Computed values

When gaseous SiH2(tBu) (name: (tert-butyl)dihydridosilicon) is calculated with B2GP-PLYP-D3(BJ)//ωB97X-D3(BJ), the EA_adiab is 1.21 eV.
We ran ωB97M-V//ωB97X-D3(BJ) on gaseous C7H4N (SMILES N#Cc1[c]cccc1) (remark: not checked against measurements) and found that its EA_adiab is 1.98 eV.
When gaseous Al(tBu)Cl2 (name: (tert-butyl)dichloroaluminium) is calculated with CCSD(T)//ωB97X-D3(BJ) (remark: not checked against measurements), the EA_adiab is 1.00 eV and the anion vertical electron detachment energy (VEDE) is 1.99 eV.
We ran ωB97M-V//ωB97X-D3(BJ) on gaseous MoCl4(NHtBu) (name: (tert-butylamido)tetrachloromolybdenum) (remark: not checked against measurements) and found that its EA_adiab is 3.87 eV.
We ran ωB97M-V//ωB97X-D3(BJ) on gaseous Ni(dmap) (name: (1-dimethylamino-2-propoxo)nickel) (remark: not checked against measurements; a ground state's spin is unsure) and found that its EA_adiab is 0.26 eV and its anion vertical electron detachment energy (VEDE) is 0.40 eV.
When gaseous CH2=CHCN (name: acrylonitrile) is calculated with ωB97M-V//ωB97X-D3(BJ) (remark: more diffuse functions might bind the anion more; the ion is at best metastable; a dipole-bound anion wouldn't show in this basis), the EA_adiab is -0.02 eV.
When gaseous AlHBr2 (name: dibromohydridoaluminium) is calculated with B2GP-PLYP-D3(BJ)//ωB97X-D3(BJ) (remark: not checked against measurements), the EA_adiab is 1.07 eV and the anion vertical electron detachment energy (VEDE) is 2.16 eV.
We ran ωB97M-V//ωB97X-D3(BJ) on gaseous IrOCl3 (name: trichlorooxoiridium) (remark: not checked against measurements; a ground state's spin is unsure) and found that its EA_adiab is 3.87 eV.
When gaseous CH2FCH2F (name: 1,2-difluoroethane) is calculated with PBE0-D3(BJ)//ωB97X-D3(BJ) (remark: not checked against measurements; the ion is at best metastable; a dipole-bound anion wouldn't show in this basis), the adiabatic EA (anion relaxes to weakly associated fragments) is -0.69 eV.
When gaseous Bi(vinyl)3 (name: trivinylbismuth) is calculated with CCSD(T)//ωB97X-D3(BJ) (remark: not checked against measurements; the ion is at best metastable), the EA_adiab is -0.22 eV and the anion vertical electron detachment energy (VEDE) is 0.51 eV.
When gaseous PMe2(NCO) (name: (isocyanato)dimethylphosphine) is calculated with ωB97M-V//ωB97X-D3(BJ) (remark: not checked against measurements; the ion is at best metastable; a dipole-bound anion wouldn't show in this basis), the adiabatic EA (anion relaxes to weakly associated fragments) is -0.01 eV.
We ran ωB97M-V//ωB97X-D3(BJ) on gaseous W(C6H6)(CO) (name: (benzene)(carbonyl)tungsten) (remark: not checked against measurements; a ground state's spin is unsure) and found that its EA_adiab is 0.84 eV.
When gaseous SeCl3 (name: selenium trichloride) is calculated with CCSD(T)//ωB97X-D3(BJ), the EA_adiab is 4.00 eV.
We ran B2GP-PLYP-D3(BJ)//ωB97X-D3(BJ) on gaseous InMe (name: methylindium) (remark: not checked against measurements; more diffuse functions might bind the anion more) and found that its EA_adiab is 0.11 eV and its anion vertical electron detachment energy (VEDE) is 0.09 eV.
When gaseous Mn(O2CH)2 (name: bis(formato)manganese) is calculated with PBE0-D3(BJ)//ωB97X-D3(BJ) (remark: not checked against measurements; a ground state's spin is unsure), the EA_adiab is 0.57 eV and the anion vertical electron detachment energy (VEDE) is 1.69 eV.
We ran ωB97M-V//ωB97X-D3(BJ) on gaseous Si(CH2SiMe3)F3 (name: trifluoro(trimethylsilylmethyl)silane) (remark: the ion is at best metastable; a dipole-bound anion wouldn't show in this basis) and found that its EA_adiab is -0.86 eV.